Calculated properties

## polar orthorhombic HfO₂ (space group Pca2_1) with 6.25% of the cations replaced by Sr and 6.25% by W, fully relaxed Hf₂₈Sr₂W₂O₆₄ supercell, one special quasi-random structure
HSE06 results
remark: not checked against measurements
⟨ε∞⟩: 4.47